Calculated properties

Compound & System & Functional & Remark & Result \\
\hline
the gas-phase reaction SiI3N(C(CH3)(NCH3))(CH3) → SiI2N(C(CH3)(NCH3))(CH3) + I & - & r²SCAN+rVV10//PBE0-D3(BJ) & - & reaction enthalpy at 298 K 256.4 kJ/mol \\
gas-phase reaction Ta(CH3O)5 → TaO(CH3O)4 + CH3 & - & optB88-vdW//PBE0-D3(BJ) & not checked against measurements & reaction enthalpy at 298 K 343.6 kJ/mol \\
the gas-phase ligand exchange SiHCl3 + SiH2I2 → SiCl3I + SiH3I & - & PBE0-D3(BJ)//ωB97X-D3(BJ) & not checked against measurements & reaction enthalpy at 298 K 8.7 kJ/mol \\
gas-phase reaction LaCl3 + NH3 → LaCl2(NH2) + HCl & - & r²SCAN-D4//PBE0-D3(BJ) & not checked against measurements & reaction enthalpy at 298 K 120.6 kJ/mol \\
the gas-phase reaction SiBr2(CH3)2 → SiBr(CH3)2 + Br & - & ωB97M-V//PBE0-D3(BJ) & not checked against measurements & reaction enthalpy at 298 K 402.6 kJ/mol \\
gas-phase reaction ScEt3 → ScHEt2 + C2H4 & - & CCSD(T)//PBE0-D3(BJ) & not checked against measurements & reaction enthalpy at 298 K 119.1 kJ/mol \\
bimolecular gas-phase insertion step SiCl$_2$ + GeCl$_4$ → GeCl$_3$SiCl$_3$ & - & CCSD(T)//ωB97X-D3(BJ) & - & reaction enthalpy at 298 K -185.1 kJ/mol \\
gas-phase reaction P(NEt2)3 + NH3 → P(NH2)(NEt2)2 + HNEt2 & - & ωB97M(2)//PBE0-D3(BJ) & not checked against measurements & reaction enthalpy at 298 K 8.7 kJ/mol \\
gas-phase reaction Li(OMe) → LiH + HCHO & - & r²SCAN-D4//PBE0-D3(BJ) & not checked against measurements & reaction enthalpy at 298 K 236.1 kJ/mol \\
gas-phase reaction Al(CH3)3 + Si(OH)(CH3)(OSiH3)2 → Al(OSi(CH3)(OSiH3)2)(CH3)2 + CH4 & second reactant: a molecular model of a silanol beside a methyl; surface modeled: a low-k organosilicate & r²SCAN-D4//ωB97X-D3(BJ) & not checked against measurements; the new group bends back onto the metal, which a surface may not allow & reaction enthalpy at 298 K -186.4 kJ/mol \\
gas-phase reaction Ga(NMe2) → GaH + MeN=CH2 & - & ωB97M-V//PBE0-D3(BJ) & not checked against measurements & reaction enthalpy at 298 K 170.7 kJ/mol; Gibbs energy of reaction at 298 K and 1 bar 128 kJ/mol; Gibbs energy of reaction at 500 K and 1 bar 98 kJ/mol; Gibbs energy of reaction at 700 K and 1 bar 69 kJ/mol \\
gas-phase ligand exchange Sc(MeCp)3 + AlH3 → ScH(MeCp)2 + AlH2(MeCp) & - & ωB97M-V//ωB97X-D3(BJ) & not checked against measurements & reaction enthalpy at 298 K 21.0 kJ/mol; Gibbs energy of reaction at 100 °C and 1 bar -2.4 kJ/mol; Gibbs energy of reaction at 200 °C and 1 bar -9.1 kJ/mol; Gibbs energy of reaction at 300 °C and 1 bar -15.8 kJ/mol; Gibbs energy of reaction at 400 °C and 1 bar -22.6 kJ/mol \\
ligand redistribution IrCl(CO)$_3$(g) + AlH(CH$_3$)$_2$(g) → IrH(CO)$_3$(g) + Al(CH$_3$)$_2$Cl(g) & - & PW6B95-D3(BJ)//ωB97X-D3(BJ) & not checked against measurements & reaction enthalpy at 298 K -102.6 kJ/mol \\
the gas-phase oxidative addition Rh(C2H4)2(acac) + SiH4 → RhH(C2H4)2(SiH3)(acac) & acac: acetylacetonate & PBE0-D3(BJ)//ωB97X-D3(BJ) & the same calculation in ωB97M-V missed its lab check on transition metals' reaction enthalpies & reaction enthalpy at 298 K -3.8 kJ/mol \\
bimolecular gas-phase abstraction step SiH$_3$ + WOCl$_4$ → SiH$_3$Cl + WOCl$_3$ & - & CCSD(T)//ωB97X-D3(BJ) & the same calculation in ωB97M-V missed its lab check on transition metals' reaction enthalpies; strong spin-orbit coupling is left out & reaction enthalpy at 298 K -168.4 kJ/mol \\
gas-phase reaction InCl2(NEtMe) → InHCl2 + MeN=CHMe & - & PBE0-D3(BJ) & not checked against measurements & reaction enthalpy at 298 K 82.2 kJ/mol; reaction entropy at 298 K and 1 bar 168 J/(mol K) \\
gas-phase reaction GeH3(OtBu) → GeH2 + tBuOH & - & r²SCAN-D4//PBE0-D3(BJ) & not checked against measurements & reaction enthalpy at 298 K 180.8 kJ/mol \\
the gas-phase reaction Co(MeCp)2 + H2 → Co(MeCp)H + MeCpH & - & ωB97M(2)//PBE0-D3(BJ) & not checked against measurements; far from the other functionals; a ground state's spin is unsure & reaction enthalpy at 298 K 295.1 kJ/mol \\
gas-phase reaction Si(OCH3)3(CH2CH2CH3) + cyclo[OSiH2OSiH2OSiH2OSiH2] → Si(OCH3)2(CH2CH2CH3)(OSiH2OSiH2OSiH2OSiH2OCH3) & second reactant: a molecular model of a siloxane ring of four Si; surface modeled: silica & ωB97M-V//ωB97X-D3(BJ) & not checked against measurements & reaction enthalpy at 298 K -39.7 kJ/mol; Gibbs energy of reaction at 100 °C and 1 bar 31.6 kJ/mol; Gibbs energy of reaction at 200 °C and 1 bar 51.6 kJ/mol; Gibbs energy of reaction at 300 °C and 1 bar 71.6 kJ/mol; Gibbs energy of reaction at 400 °C and 1 bar 91.5 kJ/mol \\
ligand redistribution SiCl$_4$(g) + Al(CH$_3$)$_3$(g) → SiCl$_3$CH$_3$(g) + Al(CH$_3$)$_2$Cl(g) & - & r²SCAN-D4//ωB97X-D3(BJ) & not checked against measurements & reaction enthalpy at 298 K -105.4 kJ/mol \\
gas-phase reaction Ga(OEt) → Ga(OH) + C2H4 & - & CCSD(T)//PBE0-D3(BJ) & not checked against measurements & reaction enthalpy at 298 K 46.7 kJ/mol \\
gas-phase reaction SiBrI3 → SiI3 + Br & - & ωB97M(2)//PBE0-D3(BJ) & not checked against measurements & reaction enthalpy at 298 K 351.0 kJ/mol \\
gas-phase reaction SiH2Me2 + H2O → SiH2Me(OH) + CH4 & - & CCSD(T)//PBE0-D3(BJ) & - & reaction enthalpy at 298 K -95.3 kJ/mol \\
gas-phase reaction InI3 + NH3 → InI2(NH2) + HI & - & PBE0-D3(BJ) & not checked against measurements & reaction enthalpy at 298 K 129.3 kJ/mol; reaction entropy at 298 K and 1 bar 18 J/(mol K) \\